Computed values

[r2SCAN+rVV10] Ag2InTe3 (Cc): energy of formation = -0.18 eV per atom
[DFT (r2SCAN)] Be8PbSn7As12P4 (P1), (01-1) surface: surface energy = 0.87 J/m²
[r2SCAN, against HSE06's band edges] tetragonal ordered Zr₀.₇₅Ti₀.₂₅O₂ (I4̄2m), gallium substituting for zirconium: defect's donor level, below the conduction-band bottom = 4.11 eV, defect's acceptor level, above the valence-band top = 1.02 eV, defect's deepest level, from the nearer band edge = 1.02 eV, peak of the defect's emission = 3.09 eV, defect's classical barrier to capture = 2.03 eV
[learned potential, on a structure that it relaxed and DFT didn't] rhombohedral Zr₄C₃N(011̄8) slab (R3̄m), slab: large: adsorption energy of O by a learned potential, on a structure that it relaxed and DFT didn't = -0.15 eV
[DFT (r2SCAN)] Ti4CO (P-3m1): net moment = 0.11 μB per atom
[HSE06, as a correction to r2SCAN] orthorhombic Ti₃GeO₈(1 0 1) slab (C222) (remark: about 1.0 eV less on a face of like energy): electron affinity by HSE06 = 4.35 eV, ionisation energy by HSE06 = 8.32 eV
[DFT (r2SCAN)] Ba3Hf2O7 (I4/mmm), neutral O vacancy: change of the net moment by a vacancy = 0.00 μB
[DFT (r2SCAN)] Co3Pd4 (C2/m): calculated band gap = 0.00 eV
[DFT (r2SCAN)] monoclinic Pb₃GeO₅ (P2₁): density = 8.29 g/cm³, energy above competing phases = -3 meV/atom, cohesive energy = 4.42 eV/atom
[DFT (r2SCAN)] AcPd2Al5 (Immm): density = 6.22 g/cm³, energy above competing phases = -25 meV/atom, cohesive energy = 4.44 eV/atom, states at Fermi level = 0.29 per eV per atom
[PBE0] triclinic AuLa₈Ba₃F₃₂ (P1): energy of formation = -4.04 eV per atom
[DFT (r2SCAN)] tetragonal Al₂Zr₃ (P4/mbm): net moment = 0.00 μB per atom